At the r²SCAN+rVV10//rev-vdW-DF2 level, AlF3 adsorbed on Mo(110) (remark: the same calculation in rev-vdW-DF2 missed its lab check on binding energies) shows an adsorption Gibbs free energy ΔG_ads(T, p) at T = 200 °C and p = 10 Pa, harmonic approximation of -1.06 eV, an adsorption Gibbs free energy ΔG_ads(T, p) at T = 300 °C and p = 10 Pa, harmonic approximation of -0.81 eV and an adsorption Gibbs free energy ΔG_ads(T, p) at T = 400 °C and p = 10 Pa, harmonic approximation of -0.57 eV. According to a collision-limit estimate on PBE0-D3(BJ), the gas-phase reaction CrBr2 → CrBr + Br (remark: not checked against measurements) has an upper limit of log10 k∞ (k∞ in s⁻¹) at 200 °C of -17.7, an upper limit of log10 k∞ (k∞ in s⁻¹) at 300 °C of -11.9 and an upper limit of log10 k∞ (k∞ in s⁻¹) at 400 °C of -7.8. At the r²SCAN with HSE06 band edges level, an interstitial argon atom (Ar_i) in ferroelectric LiTaO3 (R3c, rhombohedral) (chemical potentials referenced to the elemental phases) (remark: a lower state may be missing; the guest may have taken a host atom's site; not checked against measurements) shows a formation energy with the Fermi level at midgap of 4.83 eV and a q minimizing the formation energy E_f(q) at EF = Eg/2 above the VBM of 0.00 e. According to r²SCAN+rVV10, pseudomorphic Pd on TiN(111) with a full monolayer of O on the next N sites (3 atomic layers) (remark: an idealized termination) has a workfunction of 4.89 eV, a minimum first-layer–substrate O distance of 2.18 Å, a Bader charge per atom in the first layer of 0.12 e, a magnitude of the Hirshfeld spin population N↑ − N↓ per atom in the top layer of 0.45 μB and an εd − EF (top layer) of -1.67 eV. At the r²SCAN+rVV10 level, the polar Pca2₁ phase of HfO2 with 6.25 cat.% La and compensating vacancies on 1.56% of O sites (ε_biax = 0%, (111) film, one Hf30La2O63 SQS, monodomain, axes: 1 long, 3 along P (P = 0 in fluorite)) shows a clamped-ion piezoelectric constant e33 of 0.58 C/m2, an e33^int of -1.99 C/m2 and a clamped-ion elastic stiffness C33 of 435 GPa. At the r2SCAN level, a Zn atom (neighbours O at 1.80, 1.88 and 1.98 Å; nearest metal Zn at 2.71 Å; 2.51 Å from the defect) at an O vacancy (charge +2; the missing O was bonded to 2 Ga and 2 Zn; nearest metals Ga at 1.8 Å, Ga at 2.4 Å, Zn at 2.5 Å, Zn at 2.8 Å and Zn at 2.8 Å) in amorphous Ga-Zn-O with Ga:Zn = 1:1 (remark: not checked against measurements; a learned potential made the glass; includes a lasting rearrangement of the glass; without the cell's charged background, about 0.2 eV higher per unit of positive charge; with the core hole its sign may differ) shows an initial-state Zn 1s core-level shift (CLS) from the mean Zn binding energy in the defect-free film of 0.65 eV and an initial-state ΔBE(Zn 1s) vs. the same atom without the defect of 0.78 eV. According to binary-encounter-Bethe (BEB) theory on Hartree-Fock orbitals with an ωB97M-V threshold, gaseous GaFCl (name: chlorofluorogallium) (remark: not checked against measurements) has a total cross section for ionization by electron impact at 10 eV of 0.0128 Å², a total cross section for ionization by electron impact at 12 eV of 0.161 Å², a total cross section for ionization by electron impact at 15 eV of 0.735 Å², a total cross section for ionization by electron impact at 20 eV of 2.15 Å², a total cross section for ionization by electron impact at 30 eV of 4.21 Å² and a total cross section for ionization by electron impact at 50 eV of 6.04 Å². At the rev-vdW-DF2 level, 5L-WSe2 in the AbA/BaB/AbA/BaB/AbA configuration (sites labeled bottom to top, uppercase for anions and lowercase for cations) (remark: not checked against measurements) shows a valence-band maximum (VBM) vs. vacuum above the slab of -5.094 eV and a conduction band edge Ec relative to the vacuum level on the upper side of -4.066 eV. According to scalar-relativistic PBE0, the manganese–germanium neutral-atom pair in isolation (lowest state found, impact parameter b = 0, vs. Ecm) (remark: not checked against measurements) has a distance of closest approach r0 at E = 1 eV of 1.810 Å, a distance of closest approach r0 at E = 3 eV of 1.700 Å, a distance of closest approach r0 at E = 10 eV of 1.497 Å, a distance of closest approach r0 at E = 30 eV of 1.264 Å, a distance of closest approach r0 at E = 100 eV of 0.999 Å and a distance of closest approach r0 at E = 300 eV of 0.767 Å. According to rev-vdW-DF2//r²SCAN+rVV10, the reaction O-H* + Hf(OtBu)4 → O-Hf(OtBu)3* + tBuOH (Hf(OtBu)4 = tetrakis(tert-butoxo)hafnium) at a full inhibitor layer of acetylacetone (enol) (bound by Hacac + OH* → C5H7O2* + H2O; 3.3 per nm²) on amorphous HfO2 with 6.7 OH per nm² (1.19 nm² cell) (remark: not checked against measurements; crowded by its periodic images; from a constrained structure, not a true saddle; one patch of a glass that a learned potential made) has a transition-state energy relative to the adsorbed state of 4.48 eV. At the rev-vdW-DF2 + harmonic transition-state theory level, outward diffusion of O at the Ni-terminated δ-Ni2Si(100) surface (axes b < a < c, the most weakly bound atom of an adsorbed layer of 5.7 O atoms/nm² (3 per cell), with the others left on the surface, from its most stable site 2.15 to 4.3 Å deep to that up to 2.15 Å deep) (remark: not checked against measurements; a whole plane shifted sideways, so it may depend on the slab's size) shows a rate constant at 200 °C expressed as log₁₀(k/s⁻¹) of 0.3, a rate constant at 300 °C expressed as log₁₀(k/s⁻¹) of 2.4 and a rate constant at 400 °C expressed as log₁₀(k/s⁻¹) of 3.9. According to HSE06 on r²SCAN+rVV10 geometries, wurtzite-structure AlN with 8.33% of its cation sites occupied by In ((0001) layer under equibiaxial strain of +3%, one Al44In4N48 special quasi-random cell, domain-wall-free polarity inversion through the h-BN-like layered structure) (remark: not checked against measurements) has a switching barrier Eb of 257.9 meV per formula unit. At the r²SCAN on r²SCAN+rVV10 geometries level, a C atom (in CO; bonded to O, and to 3 Ir of the surface) of reacted Mo(CO)6 (split into C5MoO5 (on Ir and O) and CO (on Ir)) on Ir(111)-(2×2) with 0.25 ML of O in fcc sites (adsorbate coverage of 0.98 per nm²) (remark: other products may be lower) shows a ground-state QTAIM charge of C of 0.79 e, an atoms-in-molecules (AIM) charge on C with the core vacancy present and its charge counted of 0.04 e and a gain in QTAIM electron population of the adsorbate due to the core hole (exaggerates the charge transfer) of 1.19. According to PW6B95-D3(BJ)//ωB97X-D3(BJ), the gas-phase reaction Si(CH3)3(OCH3) + HOSiH2OSiH2OH → Si(CH3)3(OSiH2OSiH2OH) + CH3OH (second reactant: a molecular model of a pair of neighbouring silanols; surface modeled: silica) (remark: not checked against measurements; a proton relay through the neighboring OH wasn't searched, and can be far lower) has a ΔH‡(298 K) relative to separated reactants on the singlet surface of 87.8 kJ/mol. At the HSE06-D3(BJ)//r²SCAN+rVV10 with a ωB97M-V cluster correction level, the etch step (*Si)(*SiH)2SiBr + HF(g) → (*Si)(*SiH)SiBrF + *SiH2 (HF breaking the Si-Si chain bond) on Si(110), with one H on each top Si atom (1.25 nm² cell) (remark: r2SCAN+rVV10 missed its lab check on barriers) shows a ΔE‡ relative to the adsorbed reactants of 2.45 eV, an E(TS) − E(separated reactants) of 2.24 eV and a reverse activation energy of 1.96 eV. At the r²SCAN+rVV10 level, a freestanding Hf0.5Zr0.5O2 membrane with (-101) faces and 8 cation layers, derived from the monoclinic P21/c polymorph (layered Hf/Zr ordering, 2 adsorbed H2O per face, 35 Å² surface cell) (remark: not checked against measurements) shows a ⟨q_Bader⟩ of cations in cation layer 1 (surface layer = 1, average of both faces) of 2.66 e, a ⟨q_Bader⟩ of cations in cation layer 2 (surface layer = 1, average of both faces) of 2.66 e, a ⟨q_Bader⟩ of cations in cation layer 3 (surface layer = 1, average of both faces) of 2.66 e and a ⟨q_Bader⟩ of cations in cation layer 4 (surface layer = 1, average of both faces) of 2.66 e. At the HSE06 level, B on As's site in In3AlAs4 (P-43m) (an ordered alloy) shows a nearest-neighbour distance dNN of B (neighbour: Al), charge -1 of 2.12 Å, an off-center displacement of B (charge state -1) of 0.10 Å, a nearest-neighbour distance dNN of B (neighbour: Al), charge -2 of 2.10 Å and an off-center displacement of B (charge state -2) of 0.04 Å. According to RPBE//rev-vdW-DF2, chlorine transfer from SiCl2* to the Sc/Si-terminated ScSi(010) surface (c < a < b axis convention) to give SiCl* and Cl* (remark: the barrier may be far too high, as the path may not begin at the reactant's lowest pose; only an estimate, as no saddle converged) has an Ea from the adsorbed reactant of 0.39 eV and an ETS − E(gas-phase reactant) of -1.99 eV. At the LAK on r²SCAN geometries level, an O atom (bonded to 2 In and 2 Ga; 3.39 Å from the defect) at interstitial H (charge +1; as a hydroxyl; nearest metals Zn at 2.5 Å, Ga at 2.5 Å, In at 2.6 Å, Zn at 2.6 Å and In at 2.9 Å) in InGaZnO4 in the amorphous state (remark: such values missed their lab check; a learned potential made the glass; includes a lasting rearrangement of the glass) shows an electric quadrupole coupling constant C_Q of the O-17 nucleus of 1.48 MHz. At the PBE0-D3(BJ)//ωB97X-D3(BJ) level, the gas-phase dissociative ionization e⁻ + BEtCl → BEt⁺ (rearranged) + Cl + 2 e⁻ (remark: not checked against measurements) shows a thermodynamic threshold (T = 0 K) of 12.57 eV. At the r²SCAN + Boltzmann transport with electron-phonon scattering level, OsSi (Pm-3m) (remark: this method missed its lab check) shows an electron-phonon resistivity ρe-ph at T = 295 K of 4.51 uOhm cm and an electron mean free path λ at 295 K, from the ρλ product and the phonon-limited resistivity of 35.7 nm. According to DD-PBE0, nitrogen substituting for oxygen in amorphous indium gallium zinc oxide (In:Ga:Zn = 1:2:1) (site: O, original bonds: O–Ga 1.82 Å, O–Ga 1.87 Å, O–In 2.08 Å) (remark: a learned potential made the glass; not checked against measurements, and a related check on crystals missed; a single hole may be bound too weakly; one site in one model) has an effective U parameter (correlation energy) of 1.11 eV. At the scalar-relativistic r²SCAN level, the magnesium–phosphorus neutral-atom pair in isolation (lowest-lying state found, unrestricted orbitals) shows a ⟨S**2⟩ at r = 0.125 Å of 3.75, a ⟨S**2⟩ at r = 0.15 Å of 3.75, a ⟨S**2⟩ at r = 0.2 Å of 0.75, a ⟨S**2⟩ at r = 0.25 Å of 0.75, a ⟨S**2⟩ at r = 0.3 Å of 0.80 and a ⟨S**2⟩ at r = 0.35 Å of 1.48. At the r²SCAN-D4//ωB97X-D3(BJ) level, the gas-phase dissociative electron attachment e⁻ + SeMe(NCO) → Se(NCO)⁻ + CH3 (remark: not checked against measurements) shows a thermodynamic threshold (T = 0 K) of -0.05 eV.